Computed values

| crystal | symmetry | experimental value | functional | unit-cell parameter a [Å] | lattice parameter c [Å] |
|---|---|---|---|---|---|
| 1T-TaS₂ | P-3m1 | a = 3.365, c = 5.897 Å (1T, subcell of a superstructure) | r²SCAN+D3(BJ) | 3.364 | 5.922 |